Crystal	System	Method	Remark	Initial-state In 1s core-level shift (CLS) from the mean In binding energy in the defect-free film [eV]	ΔE$_{B}$(In 1s, initial state) with respect to the same site in the defect-free cell [eV]
amorphous InGaZnO4 (cooled at 270 K/ps)	In atom (bonded to 5 O; to 6 O without the defect; 3.60 Å from the defect) at interstitial H (charge +1; as a hydroxyl; nearest metals Ga at 2.4 Å, Zn at 2.5 Å, Ga at 3.2 Å, Ga at 3.3 Å and In at 3.4 Å)	r2SCAN	not checked against measurements; a learned potential made the glass; without the cell's charged background, about 0.2 eV higher per unit of positive charge; with the core hole its sign may differ	0.81	0.31
amorphous indium zinc oxide with an atomic In:Zn ratio of 2:1	In atom (bonded to 4 O and 1 H; to 4 O without the defect; 1.95 Å from the defect) at an O vacancy holding one H (charge -1; as H on metal; the missing O was bonded to 3 In; nearest metals In at 1.7 Å, In at 1.9 Å, In at 2.2 Å, In at 3.3 Å and In at 3.7 Å)	r2SCAN	not checked against measurements; a learned potential made the glass; it may ionize in a larger cell; metals trap two of the electrons, and in HSE06 such forms are almost never as stable as charge +1; without the cell's charged background, about 0.2 eV higher per unit of positive charge; with the core hole its sign may differ	0.49	0.08
amorphous In-Zn oxide (In:Zn = 5:1)	In atom (bonded to 6 O; 2.73 Å from the defect) at interstitial H (charge +1; as a hydroxyl; nearest metals Zn at 2.5 Å, In at 2.6 Å, In at 2.7 Å, In at 2.9 Å and In at 3.1 Å)	r2SCAN	not checked against measurements; a learned potential made the glass; without the cell's charged background, about 0.2 eV higher per unit of positive charge; with the core hole its sign may differ	-0.21	-0.01